Calculated properties

Within DFT-PBE, HfSi3C4 [P3m1] is found to have a mass density of 5.420 g/cm^3, an average nearest-neighbor distance of 1.936 Å, a unit-cell edge length a of 3.200 Å, a c lattice constant of 10.73 Å and an average nearest-neighbor distance at the 4-coordinate Hf site of 2.125 Å.

Within revPBE+D3(BJ), In2AsP [P-4m2] is found to have a calculated energy band gap of 0.0 eV.